LTO CuLa$_2$O$_4$, V$_\text{Cu}^{0}$ center, simulation box of 28 atoms | AM05 (remark: doubtful) | density of states within about 0.4 eV of the Fermi level 0.181 states/eV per atom
Hf2SSe2Te in P3m1, neutral Se-on-Te antisite, 24-atom cell | r2SCAN+D3(BJ) (remark: doubtful) | density of states within about 0.4 eV of the Fermi level 0.089 states/eV per atom
Fe$_3$Mn$_3$Si$_2$ in P-6m2, Ga$_\text{Si}$ center (site 1 of 2), doped with 25% gallium | PBEsol | density of states within about 0.4 eV of the Fermi level 1.048 states/eV per atom | spin polarisation near the Fermi level 4.93 % | net spin moment of the cell 18.1 μB | largest spin moment on one atom 1.595 μB
AlMoB MAB phase in Cmcm, V$_\text{Mo}^{0}$ center, simulation box of 30 atoms | PBE | density of states within about 0.4 eV of the Fermi level 0.291 states/eV per atom
Ru$_2$SrBaO$_6$ in Imm2, N$_\text{O}$ center (site 2 of 3), doped with 8.33% nitrogen | PBE | density of states within about 0.4 eV of the Fermi level 0.483 states/eV per atom | spin polarisation near the Fermi level -18.04 % | net spin moment of the cell 4.521 μB | largest spin moment on one atom 1.337 μB
Bi3Sb3Se4S2 in P3m1, neutral Se vacancy (site 1 of 4), 36-atom cell | LDA (remark: doubtful) | density of states within about 0.4 eV of the Fermi level 0.219 states/eV per atom
CoCuSi2 in Pmc21, Pt substituting for Co, 12.5% Pt | PBEsol | density of states within about 0.4 eV of the Fermi level 0.316 states/eV per atom
Sr2Cu6P5 in Fmmm, Cl substituting for P (site 3 of 3), 1 in 10 | PBE+D3 | density of states within about 0.4 eV of the Fermi level 0.285 states/eV per atom